According to r2SCAN, NiAs-type iron mononitride has a magnetic moment of 0.00 μB/atom.